Simulation summary

β-Ga2O3 in C2/m, C on O's site next to Li on Ga's site, charge +1, spin 1/2, on the Ga site with 6 O at a mean 2.00 Å and the O site with 4 Ga at a mean 2.01 Å, about Cs symmetry, nucleus: Li with 3 O at 1.78 to 1.92 Å and 1 C at 2.11 Å, part of the defect, 2.11 Å from the atom with the most spin; HSE06 hybrid DFT (remark: this charge is never the stable one); local p-channel spin population (PAW-sphere projection) 0.005 electrons
NO on chlorinated monoclinic HfO2(-111) with 2.3 singly coordinated (terminal) and 6.9 bridging Cl per nm², not dissociated, surface concentration 0.76E14 cm-2; r2SCAN+rVV10; minimum non-bonding separation of adsorbate N from surface Cl 3.13 Å; largest change in N-O bond length on adsorption -0.003 Å
bulk BAs (F-43m) in which Ge substitutes for 3.12% of the As (N_Ge = 1.1×10²¹ cm⁻³), neutral dopants on a regular lattice, r2SCAN cell of the dopant-free crystal, SOC off; HSE06 on r2SCAN geometries (remark: this method missed its lab check); theoretical Eg(charged) − Eg(neutral) for the undoped host with as many holes in jellium -0.014 eV; m*h,opt of the undoped host at matched carrier density with jellium compensation 0.350 m_0; unscreened plasma energy of the undoped host at the same hole concentration with a jellium background 2.12 eV
amorphous Si30B8O72 (borosilicate glass, 4 B : 15 Si), reaction Si-O + H2 → Si-H + H-O of one molecule with one Si-O bond, at one 1.63 Å bond picked for a low transition state and for a low product, with the attacked Si bonded to 4 O, and the leaving O to 1 B and 1 Si at an angle of 137° to the bond, before the molecule comes; r2SCAN+rVV10 (remark: the glass is a bond-switching model); Bader charge on the attacked Si atom 3.27 e; net Bader charge on the departing O -1.62 e
reaction Ru(CH3NC(CH3)NCH2)(Me-amd)* → Ru(Me-amd)* + CH3NC(CH3)NCH2* on Ru(10-15), Me-amd: N,N'-dimethylacetamidinate; RPBE//rev-vdW-DF2 (remark: this method puts whole depositions too far uphill); surface reaction energy ΔE, each adsorbate in its own cell -0.66 eV
clean GaN(10-10) surface, ordered monolayer of the phosphonic acid C6H7O3P (R-PO(OH)2 → RPO3H* + H*, R = phenyl, H* on a surface anion); BEEF-vdW on rev-vdW-DF2 geometries (remark: this kind of calculation missed its lab check; at one density or more, protons moved, so the layer isn't quite the equation's product); coverage Γ of lowest E per molecule (tested at 2.43, 3.04 and 4.06) 3.04 molecules/nm²
antipolar orthorhombic (Pbca) HfO2 with Eu on 6.25% of the cation sites and compensating vacancies on 1.56% of the O sites, stress-free, one quasi-random Hf30Eu2O63 cell; HSE06 on r2SCAN+rVV10 geometries (remark: not checked against measurements; 4f levels left out); E_HOMO − E_HOMO(polar Pca2_1 phase), anion-aligned -0.11 eV; lowest unoccupied level relative to that of the polar Pca21 phase, aligned at the anions 0.57 eV
bare anatase TiO2(101), surface Ti atom (bonded to 5 O, and to O of the adsorbate; 0.7 Å below the adsorbate-free surface's top heavy atom) beside intact adsorbed SiMe3(OMe), coverage 0.86 per nm²; r2SCAN ΔSCF on r2SCAN+rVV10 geometries (remark: its lab check passed, but had no case like this; less sure, as electrons probably drifted into a level that the hole pulls down; less sure for a transition metal in a compound); Ti 2p3/2 core-level shift with respect to the substrate line 0.04 eV; core-hole screening contribution to the Ti 2p3/2 BE shift relative to the substrate signal 0.16 eV
AbC CbA-stacked PtSSe/ZrS2 heterobilayer with PtSSe on top, ordered S-Pt-Se from the bottom, sites labeled bottom to top, uppercase for anions and lowercase for cations, strained to the same lattice parameter; HSE06-D3(BJ) on r2SCAN+rVV10 geometries (remark: not checked against measurements); potential step (top vacuum minus bottom vacuum) 867.3 mV
amorphous oxide with a metal composition of In:Ga:Zn = 5:1:3, Zn atom (bonded to 4 O; 3.14 Å from the defect) at an O vacancy holding two H (charge 0; as two H on metals; the missing O was bonded to 2 In, 1 Ga and 1 Zn; nearest metals Zn at 2.1 Å, Ga at 2.1 Å, In at 2.2 Å, In at 2.3 Å and In at 3.4 Å); HSE06 on r2SCAN geometries (remark: such values missed their lab check; a learned potential made the glass; the sign means little, as η is near 1); ⁶⁷Zn C_Q -30.8 MHz
t-ZrO2:La (P42/nmc) with 12.5% La on the cation sublattice and 3.12% charge-compensating V_O on the O sublattice, lattice-matched to the polar phase's (001) plane under 0% biaxial strain, own minimum-energy orientation, cation disorder from a single Zr28La4O62 SQS; DFT (PBEsol) (remark: the same calculation in r2SCAN+rVV10 missed its lab check; the polar phase is strongly distorted); relative energy (polar Pca2_1 film = 0) -26.6 meV per formula unit
Si in place of Ga at the 180° domain wall on (11-20) in wurtzite GaN, the armchair inversion boundary, charge +1, one defect per 114 Å² of wall; r2SCAN on r2SCAN+rVV10 geometries (remark: not checked against measurements; uncorrected for its images' field, which can attract the wall); Eb to the domain wall (positive if attractive) 0.135 eV; magnitude of ΔE between the domains on either side of the wall 0.000 eV
c-indium oxide, Ga–Mo complex (Ga_In–Mo_In), charge +1, spin 1, on the In site with 6 O at a mean 2.18 Å and the In site with 6 O at a mean 2.19 Å, about C1 symmetry, nucleus: In with 6 O at 2.16 to 2.27 Å, 3.38 Å from the atom with the most spin; DD-PBE0 on HSE06 geometries; CQ(¹¹⁵In) 179 MHz; N↑ − N↓ in the atom's Voronoi cell 0.010 electrons
amorphous Al2O3 with 7.2 OH per nm², Cl atom (in Cl3Ti; bonded to Ti; one of 3 alike) of the adsorbed product of the step O-H* + TiCl4 → O-TiCl3* + HCl, coverage 0.90 per nm²; r2SCAN ΔSCF on r2SCAN+rVV10 geometries (remark: its lab check passed, but had no case like this; one small patch, and a learned potential made the glass; the surface is metastable, as it has a lower form; the product may have lower forms); binding energy Eb of the chlorine 2p3/2 level with respect to the vacuum level of the surface without adsorbates (calibrated to one measured line) 204.18 eV
isolated slab with 6 metal-atom layers built from bulk P42/nmc HfO2 in the (101) orientation, indexed on a 3.6 × 3.6 × 5.2 Å cell, with 2 H2O taken up on each face, doped with 1 Al for Hf and 1 interstitial H per 45 Å² cell, dopants in the second cation layer at the face with the lower vacuum level before doping; PBEsol on r2SCAN+rVV10 geometries (remark: the same calculation in r2SCAN+rVV10 missed its lab check; the doped film is only metastable; the doped film is only metastable with the dopants in the middle); E_seg (referenced to the film center, negative if favorable) -0.285 eV per Al
wurtzite ZnO in P63mc, N on O's site next to Na on Zn's site, charge +2, spin 1, about C1 symmetry; PBEsol on HSE06 geometries (remark: such values missed their lab check; not corrected for spin contamination; values under 150 MHz may be the supercell's); ZFS parameter D (spin-spin only) 27363 MHz; absolute value of the rhombic ZFS parameter E (spin-spin part) 73 MHz
β-Si3N4(0001) surface with 6.0 OH/nm² and 6.0 NH/nm², ordered monolayer of the silanetriol C11H27NO3Si (O-H* + R-Si(OH)3 → O-Si(OH)2R* + H2O, R = 11-aminoundecyl), areal density 2 nm⁻², 1-molecule supercell; rev-vdW-DF2 (remark: this kind of calculation missed its lab check; the silanes aren't cross-linked); ML thickness (top atom of uncoated substrate to top atom of film, leaving out H) 7.2 Å
amorphous In-Zn oxide (In:Zn = 1:2), O atom (bonded to 1 In and 3 Zn at 1.96 to 2.23 Å), defect-free, quenched sample 5; LAK on r2SCAN geometries (remark: such values missed their lab check; a learned potential made the glass); C_Q(¹⁷O) 3.66 MHz
reaction Rh(acac)(cod)* + O* → Rh(cyclo[CCH2CH2CHCHCH2CH2CH])(acac)* + OH* on Rh(100), acac: acetylacetonate, cod: 1,5-cyclooctadiene; rev-vdW-DF2; breaking C-H bond distance at the TS 1.35 Å; dTS(H-O), forming bond 1.41 Å; magnitude of the TS imaginary frequency with the slab atoms held fixed 1263 cm⁻¹; Bader charge on the adsorbate in the transition state (net) -1.01 e; ZPE correction to Ea,fwd -0.13 eV
HZO (HfZrO4) in Pc, no. 7, C–Y complex (C_O–Y_Hf), alloy with ordered site occupancies, energetically preferred defect structure taken separately for each charge; HSE06 hybrid DFT (remark: the pair may not be bound; the supercell may bias an open shell's anisotropy; its two charges lie on unlike sites or axes; not checked against measurements); (-1/-2) charge transition level above the VBM at -1.5% hydrostatic volume change 3.532 eV; (-1/-2) charge transition level above the VBM at +1.5% hydrostatic volume change 3.408 eV; Fermi level above EV at which the stable charge state changes between -1 and -2, with -2% biaxial strain in the (001) plane 3.738 eV; CTL (-1/-2) referenced to the valence band edge at -1% strain, uniaxial loading along [100] 3.444 eV; CTL (-1/-2) referenced to the valence band edge at +1% strain, uniaxial loading along [100] 3.485 eV
bulk SrF2 crystal in Fm-3m, etch reaction SrF2(s) + HI(g) → SrFI(g) + HF(g); rev-vdW-DF2//r2SCAN+rVV10 (remark: only r2SCAN+rVV10 has a lab check's verdict); total reaction energy per atom removed 3.88 eV
gaseous ScCl2(OtBu), name: (tert-butoxo)dichloroscandium; binary-encounter-Bethe (BEB) theory on Hartree-Fock orbitals with an ωB97M-V threshold (remark: not checked against measurements); maximum total electron-impact ionization cross section 20.7 Å²; energy of the electron-impact ionisation cross-section maximum 76 eV
amorphous SiO2 with 2.1 OSiMe3 and 2.1 OH per nm², surface O atom (bonded to Si, and to Hf of the adsorbate; 3.2 Å below the adsorbate-free surface's top heavy atom) beside reacted Hf(OMe)4 (turned into C4H13HfO4 (with H from the slab, on O)), coverage 0.69 per nm²; r2SCAN+rVV10 (remark: one small patch, and a learned potential made the glass; the surface is metastable, as it has a lower form; other products may be lower); d(O–Si) 1.59 Å; distance from surface O to the bonded Hf atom of the adsorbate 2.08 Å
short-circuited Pt(111)/wurtzite Al0.67Sc0.33N(0001)/Pt(111) capacitor, 8 cation planes thick, ordered alloy with zigzag chains of the rarer cation, fcc Pt strained to fit the film, abrupt single-domain model, polarized from bottom to top, with one N vacancy in the layer of cation plane 2 from the bottom, one per 55 Å², neutral cell; LDA on r2SCAN+rVV10 geometries (remark: not checked against measurements); formation energy of a vacancy with respect to N2 at 0 K, without correction 3.71 eV
bare Au(111), ordered monolayer of the carboxylic acid C3H6O2 (R-COOH → RCOO* + ½ H2, R = ethyl), 3.92 molecules per nm², 2 per cell; BEEF-vdW on rev-vdW-DF2 geometries (remark: not checked against measurements; without the herringbone reconstruction); average reaction energy per adsorbate (uncoated surface and gas as reference, negative = favourable) 0.45 eV; work function of the bare surface 5.39 eV
antimony telluride (Sb2Te3) in R-3m, no. 166, tetradymite structure, uniaxial tension along [10-10], other stresses relaxed; r2SCAN+rVV10; length of the most stretched Sb–Te bond at 0% tensile strain 3.005 Å; length of the most stretched Sb–Te bond at 1% tensile strain 3.015 Å; length of the most stretched Sb–Te bond at 2.5% tensile strain 3.032 Å; length of the most stretched Sb–Te bond at 5% tensile strain 3.061 Å
gallium arsenide (GaAs), Si–H complex (Si_Ga–H_i), charge +1, spin 1/2, about C3v symmetry, nucleus: Ga with 4 As at 2.44 to 2.46 Å, 5.88 Å from the atom with the most spin, mean of 3 alike; HSE06 hybrid DFT (remark: this charge is never the stable one); N↑ − N↓ in the atom's Voronoi cell 0.012 electrons; l = 0 projected spin population in the atom's PAW sphere 0.003 electrons; local p-channel spin population (PAW-sphere projection) 0.008 electrons; d-projected spin magnetization within the atom's PAW sphere 0.001 electrons
SiO2/Si(001) (model 3), Si atom (bonded to 1 H at 1.47 Å and 3 Si at 2.32 to 2.33 Å; bonded to the added H; 2.1 Å into the Si from the interface) at a Si vacancy with added 3 H (charge -1; 3.3 Å into the Si from the interface) in a stack; HSE06 hybrid DFT (remark: one small model of the interface); q_IAO(Si) in the ground state -0.01 e
a 6-layer stack of WS2 in AbA CaC AbA CaC AbA BcB stacking, sites lettered from the bottom, anions in capitals; r2SCAN+rVV10 (remark: not checked against measurements); interlayer binding energy per interface 22.39 meV Å⁻²
surface dissociation step CH2C(O)CHCCH* + * → CH2C(O)CHCC* + H* on Al/Ru-terminated RuAl(110); rev-vdW-DF2 (remark: this method missed its lab check); Ea from the adsorbed reactant 0.51 eV
amorphous In-Ga oxide (In:Ga = 2:1), In atom (bonded to 6 O; 2.99 Å from the defect) at interstitial H (charge -1; as a hydroxyl; nearest metals Ga at 2.5 Å, In at 2.7 Å, In at 2.8 Å, In at 3.0 Å and In at 3.1 Å); HSE06 on r2SCAN geometries (remark: such values missed their lab check, which had only other elements; a learned potential made the glass; it may ionize in a larger cell; metals trap two of the electrons, and in HSE06 such forms are almost never as stable as charge +1; includes a lasting rearrangement of the glass); C_Q (e²qQ/h) of ¹¹⁵In 332 MHz
reaction Ti(N(CH3)2)Cl* → TiCl* + N(CH3)2* on Si/Ti-terminated Ti5Si3(0001); rev-vdW-DF2 (remark: this method puts whole depositions too far uphill; the program warned about an electronic state); surface reaction energy ΔE, each adsorbate in its own cell -0.05 eV